Simulation summary

crystal  symmetry  case  functional  calculated electronic band gap [eV]
half-Heusler LuNiSb  -  at 4 GPa  mBJ  0.22
ZrNbAs  I4/mmm, no. 139  +0.8% biaxial strain in the (001) plane  r2SCAN meta-GGA  0.00